| crystal | space group | case | functional | remark | result |
|---|---|---|---|---|---|
| diffusion of subsurface O toward the Si-terminated C54-TiSi2(111) surface | - | axes a < b < c, the most weakly bound atom of an adsorbed layer of 10.3 O atoms/nm² (7 per cell), with the others left on the surface, from its most stable site 2.15 to 4.3 Å deep to that up to 2.15 Å deep | r2SCAN+rVV10 on rescaled rev-vdW-DF2 geometries | not checked against measurements; the clean surface is partly reconstructed | ZPE-uncorrected overall barrier 0.26 eV |
| fourth transition state in the aqueous cleavage of the Hf-O bond of Hf(OH)3-OHf(OH)3 (a cluster model of HfO2) by two HF | - | 3 further explicit waters, etchant at 1 mol/L, its parts already together, a path on which the metal first binds the new group; at this point: Hf-O breaks | ωB97M-V/SMD//B3LYP-D4 | - | Wiberg bond index (WBI) for the Hf-O bond to the departing group 0.06; intrinsic atomic orbital partial charge on the central hafnium atom 1.85 e; IAO charge on the leaving O -0.69 e |
| Mo(110), with half a layer of O in threefold hollows (2×1) | - | C atom (bonded to 3 H and O) of intact adsorbed MeOH, coverage 0.89 per nm² | r2SCAN on r2SCAN+rVV10 geometries | - | net Bader charge of the carbon atom in the ground state 0.38 e; Bader charge on core-ionised C, counting the hole's positive charge -0.68 e; gain in QTAIM electron population of the adsorbate due to the core hole (exaggerates the charge transfer) 0.41 |
| amorphous InGaZnO4 | - | Ga atom (bonded to 4 O; 2.64 Å from the defect) at interstitial H (charge +1; as a hydroxyl; nearest metals Ga at 2.5 Å, Ga at 2.6 Å, In at 2.6 Å, Ga at 2.9 Å and Zn at 3.1 Å) | HSE06 on r2SCAN geometries | such values missed their lab check; a learned potential made the glass | ⁷¹Ga quadrupole coupling constant (C_Q) 19.7 MHz |
| Sc-doped layered hexagonal GaN (41.7% of cation sites, layers held flat) | - | wz (0001) in-plane lattice, ε∥ = -2%, 1 SQS, Ga28Sc20N48 | LDA | not checked against measurements | unit-cell edge length a 3.237 angstrom; lattice parameter c 4.856 angstrom |
| amorphous In-Ga oxide (In:Ga = 1:5) | - | O atom (bonded to 1 In and 3 Ga; 2.65 Å from the defect) at an O vacancy holding one H (charge +1; as H on metal; the missing O was bonded to 3 Ga; nearest metals Ga at 1.9 Å, Ga at 2.1 Å, Ga at 2.3 Å, In at 3.0 Å and Ga at 3.4 Å) | r2SCAN | such values missed their lab check; a learned potential made the glass; the sign means little, as η is near 1 | ¹⁷O quadrupolar coupling constant C_Q 1.03 MHz; asymmetry ηQ of the quadrupole coupling tensor 0.96 |
| HZO (HfZrO4) | No. 7 | substitutional W on the Hf site (WHf), total magnetic moment 3 μB for q = -1 and 2 μB for q = -2 | HISS + one-dimensional multiphonon theory with HSE06 coupling | one charge is never the lowest (negative U); from an extrapolated curve; such values missed their lab check badly, and real capture can be far faster | direct NMP electron capture cross section, 300 K, charge state -1 1.8e-17 cm² |
| the gas-phase ligand exchange WF6 + BH3 → WHF5 + BH2F | - | - | ωB97M-V//ωB97X-D3(BJ) (ωB97X-V for some structures) | not checked against measurements | TS enthalpy at 298 K relative to separated reactants (singlet pathway, step 2 of 2) 18.8 kJ mol⁻¹ |